Calculated properties

With r2SCAN meta-GGA, we obtain for ordered Ga$_{0.75}$Al$_{0.25}$P$_{0.25}$As$_{0.75}$ (#25) an a-axis lattice constant of 3.973 Å, a cell parameter along the b axis of 7.949 Å, a lattice constant c of 5.610 Å, a ρ of 4.610 g/cm³, an average nearest-neighbour interatomic distance of 2.413 Å and a shortest Al–neighbor distance in the first coordination shell of 2.390 Å.

With r2SCAN+D3(BJ), we obtain for LaHBrI (P63mc) an electron effective mass m* of 1.77 m0.

Calculations on VMnIrNi (Pmmm) with r2SCAN meta-GGA (remark: doubtful; without LO-TO splitting) yield a highest Γ-point phonon frequency of 280 cm^-1.

With MACE-MPA-0 (machine-learned potential), we obtain for Cs$_{2}$HfCl$_{6}$ (#225) an average volume per atom of 34.9 Å³ per atom.

Calculations on PbGeTe4 (I422) (+1% biaxial strain in the (001) plane) with DFT-LDA yield a calculated bandgap of 0.00 eV.

With GGA-PBEsol, we obtain for ScAgS2 (P3m1) a formation energy per atom of -1.26 eV/atom.

Calculations on TaTiCo (#46) with PBEsol+DMFT yield a maximum dynamically screened moment of a d shell in the paramagnetic state of 0.120 Bohr magnetons, an instantaneous d-shell moment (maximum over sites) of 1.614 Bohr magnetons and a quasiparticle mass enhancement factor m*/m$_{b}$ of 1.151.

Calculations on YCu$_{4}$Si$_{2}$ (#139) with r2SCAN meta-GGA yield a ρ of 6.794 g/cm³, an average nearest-neighbour interatomic distance of 2.475 Å, an a-axis lattice constant of 6.268 Å, a lattice constant c of 4.967 Å and an average of the 10 shortest interatomic distances from the Si site of 2.570 Å.

With GGA-PBEsol, we obtain for Y$_{3}$Ni$_{2}$O$_{6}$ (#139) a formation energy per atom of -2.67 eV/atom.

Calculations on Sr4As2HBr (R-3m) with rSCAN yield an average volume per atom of 30.3 Å³ per atom.

With HSE06 hybrid DFT, we obtain for La$_{2}$AlTe (#123) a density of states N(E) averaged over approximately E$_{F}$ ± 0.2 eV of 0.692 states/eV per atom, an average electron speed at the Fermi level of 3.376 10⁵ m/s, a stiffness matrix element C11 of 62.15 GPa, a stiffness matrix element C12 of 77.97 GPa, a stiffness matrix element C13 of 12.28 GPa and a stiffness matrix element C33 of 128.0 GPa.

With rVV10, we obtain for SiSe$_{2}$F$_{5}$ (#12) (shear strain of +2.25% between the [100] and [010] directions) a density of states N(E) averaged over approximately E$_{F}$ ± 0.2 eV of 0.137 states/eV per atom, a strain energy per atom of 0.754 meV per atom and a stress in shear of 0.664 GPa.